DFT results

With ωB97M-V//r²SCAN+rVV10, we obtain for SiH3(NMe2) adsorbed on bare Si(111), with adatoms and rest atoms (2×2) (coverage 0.65 per nm², reacted: split into SiH3 (on Si) and C2H6N (on Si), 1 Si-N bond opened) (remark: the same calculation in r2SCAN+rVV10 missed its lab check; other products may be lower) a reactive adsorption energy from the gas (negative if exothermic) of -2.27 eV.
Calculations on GaEt3 adsorbed on bare Cu2O(111) (coverage 0.81 per nm², reacted: split into GaC4H10 (on O) and CuC2H5O (with CuO from the surface, unbound), 1 Ga-C bond opened) with r²SCAN+rVV10 (remark: not checked against measurements; other products may be lower) yield a reactive adsorption energy from the gas (negative if exothermic) of -2.88 eV.
Calculations on SiMe2(NMe2)2 adsorbed on bare β-Si3N4(0001) (coverage 0.67 per nm², reacted: split into SiC6H17N2 (on N and Si) and H (on N), 1 C-H bond opened) with rev-vdW-DF2//r²SCAN+rVV10 (remark: not checked against measurements; the surface is metastable, as it has a lower form; other products may be lower) yield a reactive adsorption energy from the gas (negative if exothermic) of -4.99 eV.
With rev-vdW-DF2, we obtain for XeF2 adsorbed on θ-TaN(0001) terminated by a complete layer of NH at the sites of the next N (coverage 1.12 per nm², reacted: split into Xe (unbound) and 2 × HF (with H from the surface, unbound), 2 Xe-F bonds opened) (remark: not checked against measurements; an idealized termination) a reactive adsorption energy from the gas (negative if exothermic) of -3.47 eV.
Calculations on EtOH adsorbed on hydroxylated tetragonal SrTiO3(001), SrO-ended, with 3.3 OH that bridge two Sr and 3.3 lattice OH per nm² (coverage 0.83 per nm², reacted: split into C2H5O (on Sr) and H (on O), 1 O-H bond opened) with ωB97M-V//r²SCAN+rVV10 (remark: not checked against measurements; the real surface's reconstruction is left out; the surface is metastable, as it has a lower form; other products may be lower) yield a reactive adsorption energy from the gas (negative if exothermic) of -1.13 eV.
Calculations on AlMe2(OiPr) adsorbed on Ge(100)-(2×1), with one Cl on each dimer atom (coverage 0.78 per nm², reacted: AlC5H13OCl (with Cl from the surface, on Ge)) with r²SCAN+rVV10 (remark: not checked against measurements; counts from the monomer, though the vapour can be largely dimers; other products may be lower) yield a reactive adsorption energy from the gas (negative if exothermic) of -1.00 eV.
With r²SCAN+rVV10, we obtain for Ta(NMe2)5 adsorbed on bare Ta(110) (coverage 0.81 per nm², reacted: split into TaC8H24N4 (on Ta), C2H4N (on Ta) and 2 × H (on Ta), 1 Ta-N and 2 C-H bonds opened) (remark: this method missed its lab check; other products may be lower) a reactive adsorption energy from the gas (negative if exothermic) of -6.43 eV.
Calculations on NF3 adsorbed at the hydroxylated (111) facet of bixbyite-structured In2O3 bearing 3.4 bridging OH groups per nm² (coverage 0.56 per nm², reacted: split into NO (with O from the surface, on O) and 3 × F (on In), 3 F-N bonds opened) with rev-vdW-DF2//r²SCAN+rVV10 (remark: not checked against measurements; other products may be lower) yield a reactive adsorption energy from the gas (negative if exothermic) of -4.91 eV.
With rev-vdW-DF2, we obtain for Ga(C2H5)3 adsorbed on a bare Al(111) slab (coverage 0.91 per nm², reacted: split into GaC4H10 (on Al) and C2H5 (on Al), 1 Ga-C bond opened) (remark: the same calculation in r2SCAN+rVV10 missed its lab check; other products may be lower) a reactive adsorption energy from the gas (negative if exothermic) of -1.07 eV.
Calculations on ClF3 adsorbed on hydroxylated wurtzite ZnO(0001), with 5.6 bridging OH per nm² (coverage 0.92 per nm², reacted: split into F2Cl (on O and Zn) and F (on Zn), 1 Cl-F bond opened) with r²SCAN+rVV10 (remark: not checked against measurements; the slab has an unscreened polarization field; other products may be lower) yield a reactive adsorption energy from the gas (negative if exothermic) of -3.99 eV.
Calculations on Ta(NtBu)(NEt2)3 adsorbed on bare rutile TiO2(110) (coverage 0.65 per nm², reacted: split into TaC12H29N3 (on O) and C4H10N (on Ti), 1 Ta-N bond opened) with HSE06-D3//r²SCAN+rVV10 (remark: not checked against measurements; depends on the slab's thickness; other products may be lower) yield a reactive adsorption energy from the gas (negative if exothermic) of -3.26 eV.
With ωB97M-V//r²SCAN+rVV10, we obtain for adsorbed HCOOH on clean GaN(10-10) (coverage 1.01 per nm², reacted: split into CHO2 (on Ga) and H (on N), 1 O-H bond opened) (remark: not checked against measurements; other products may be lower) a reactive adsorption energy from the gas (negative if exothermic) of -3.33 eV.
With HSE06-D3//r²SCAN+rVV10, we obtain for SiH3(NMe2) adsorbed on zinc-blende ZnS(110), with one H2S for each top Zn, a third of them split into SH and H (coverage 0.82 per nm², reacted: SiC2H10N (with H from the surface, unbound)) (remark: not checked against measurements; the surface is metastable, as it has a lower form; other products may be lower) a reactive adsorption energy from the gas (negative if exothermic) of -0.93 eV.
With RPBE-D3//r²SCAN+rVV10, we obtain for InMe3 adsorbed on bare 4H-SiC(11-20) (coverage 0.93 per nm², reacted: split into InCH3 (on C and Si), CH3 (on Si) and CH3 (on C), 2 In-C bonds opened) (remark: the same calculation in r2SCAN+rVV10 missed its lab check; other products may be lower) a reactive adsorption energy from the gas (negative if exothermic) of -4.83 eV.
Calculations on HCOOH on the clean Ti-terminated TiN(111) surface (coverage 1.08 per nm², reacted: split into OH (on Ti) and CHO (on Ti), 1 C-O bond opened) with r²SCAN+rVV10 (remark: this method missed its lab check; the slab's magnetism is unchecked; the slab's magnetism is probably much exaggerated; other products may be lower) yield a reactive adsorption energy from the gas (negative if exothermic) of -6.03 eV.
Calculations on EtSH adsorbed on hydroxylated α-Al2O3(1-102), with 4.1 terminal OH and 4.1 bridging OH per nm² (coverage 0.82 per nm², reacted: split into C2H5S (on Al) and H (on O), 1 S-H bond opened) with r²SCAN+rVV10 (remark: not checked against measurements; other products may be lower) yield a reactive adsorption energy from the gas (negative if exothermic) of -1.25 eV.